Computed values

Calculations on a CO adlayer on Al-terminated D0₂₃ ZrAl₃(110) (1.47 nm² cell) with RPBE//rev-vdW-DF2 (remark: not checked against measurements) yield an integral adsorption energy per adsorbate at 12.2 nm⁻² (negative if bound) of -0.21 eV.
With DFT-r2SCAN, we obtain for an O atom (bonded to 1 Ga and 3 Zn; to 2 Ga and 1 Zn without the defect; 2.22 Å from the defect) at an O vacancy with one H 3.7 Å away (charge -1; as H on metal; the missing O was bonded to 2 Ga and 1 Zn; the metals nearest to the vacant site are Zn at 1.4 Å, In at 1.9 Å, Zn at 2.3 Å, Ga at 3.0 Å and Zn at 3.3 Å) in amorphous In-Ga-Zn-O (In:Ga:Zn = 1:1:2) (remark: such values missed their lab check; a learned potential made the glass; metals trap two of the electrons, and in HSE06 such forms are almost never as stable as charge +1) a C_Q(¹⁷O) of 3.06 MHz and an EFG tensor asymmetry of 0.89.
Calculations on an O atom (of a hydroxyl; neighbours Zn at 2.06 Å (which has 4 O), In at 2.20 Å (6 O), In at 2.32 Å (6 O); H at 0.983 Å; 0.98 Å from the defect) at interstitial H (charge +1; as a hydroxyl; nearest metals Zn at 2.4 Å, Ga at 2.4 Å, In at 2.6 Å, In at 2.6 Å and In at 2.7 Å) in amorphous In-Ga-Zn-O (In:Ga:Zn = 1:2:1) (1 eV broadening, energy scale calibrated to ZnO's measured peak) with r2SCAN with a full core hole (remark: not checked against measurements; a learned potential made the glass) yield an O K-edge absorption intensity at the top of peak 1 of 2 (as a cross section) of 1.33 Mb and a σ_abs at O K-edge peak 2 of 2 of 1.16 Mb.
With rev-vdW-DF2, we obtain for NH₂ on (0001)-oriented ruthenium with a preadsorbed MeCp density of 1.9 × 10¹⁴ cm⁻² (1.59 nm² cell) a closest N(ads)–Ru(surf) contact of 2.12 angstrom and a d(N–H) in the adsorbate of 1.02 angstrom.
Calculations on an MFM capacitor at 0 V (ferroelectric: tetragonal P4mm PbTiO₃ (001), both electrodes: Cr (001)) (16 cation planes thick, ending in TiO2 below and PbO above, bcc Cr strained to fit the film, abrupt single-domain model, polarized toward the top interface) with r2SCAN+rVV10 (remark: not checked against measurements; carriers spilled into the film in r2SCAN+rVV10, so barriers and fields reflect a pinned band edge, not the interface) yield an out-of-plane polarization of the mid-film structure, evaluated at zero field of 86.1 μC/cm2 and an electric displacement field at the center of the film of 85.1 μC/cm2.
Calculations on the second transition state in the aqueous cleavage of the Si-O bond of SiF3-OTi(OH)3 (a cluster model of a silicate of Ti) by water (helped by H3PO4) (3 further explicit waters, etchant at 1 mol/L, associative path; at this point: H transfer) with ωB97M-V/SMD//B3LYP-D4 yield a Wiberg bond order between the central Si and the leaving O of 0.71, an IAO net charge q(Si) of the central atom of 2.02 e and a leaving O atom charge (IAO) of -0.85 e.
With DFT-HSE06, we obtain for a pair made of a Si dopant on a Hf site and a W dopant on a Hf site in monoclinic HfO₂ (space group P2₁/c) (charge 0, spin 1, about C1 symmetry, nucleus: O with 1 W at 2.05 Å and 2 Hf at 2.07 to 2.13 Å, 2.05 Å from the atom with the most spin) a ¹⁷O A-tensor eigenvalue of smallest magnitude of -1.37 MHz, an intermediate-magnitude principal value of the ¹⁷O hyperfine tensor of 1.77 MHz, a principal component of A(¹⁷O) with the largest absolute value of 6.81 MHz and a core correction A_1c to the ¹⁷O Fermi-contact hyperfine coupling of 1.25 MHz.
Calculations on a neutral Si atom on C's site in H-terminated (110) face of diamond (1.07 nm² cell) with r2SCAN+rVV10 yield an average Si–host bond length in the topmost atomic layer of 1.80 angstrom, a d_mean of the Si–host bonds, Si in the 2nd atomic layer of 1.75 angstrom, a mean distance from Si in the third atomic layer to its bonded host neighbours of 1.73 angstrom, a ⟨d(Si–host)⟩, layer 4 of 1.73 angstrom and an average bond length between Si and its host neighbors in the fifth atomic layer of 1.72 angstrom.